r2SCAN ΔSCF run on zinc-blende GaAs in F-43m, Se on As's site next to a vacancy of Ga, charge -2, atom: As with 3 Ga at 2.42 to 2.43 Å, 2.2 Å from the defect (remark: such values missed their lab check; one k-point can split like atoms by about 0.3 eV) finished: change in arsenic 3d binding energy from its perfect-crystal value = -1.13 eV, initial-state contribution to the As 3d core-level shift relative to the perfect crystal = -1.11 eV, final-state relaxation contribution to the As 3d BE shift from the perfect-lattice value = -0.02 eV